Calculated properties

crystal & space group & theory & result \\
\hline
orthorhombic Ca$_{2}$Zn$_{5}$Sn & Cmcm & r²SCAN & Bader volume averaged over Ca sites 14.5 Å³; Bader volume averaged over Zn sites 19.6 Å³; Bader volume averaged over Sn sites 36.4 Å³ \\
trigonal Sr$_{3}$TiGe$_{2}$O$_{9}$ & P$\bar{3}$m1 & r²SCAN & Bader volume averaged over Sr sites 14.8 Å³; Bader volume averaged over Ti sites 6.7 Å³; Bader volume averaged over Ge sites 5.9 Å³; Bader volume averaged over O sites 11.8 Å³ \\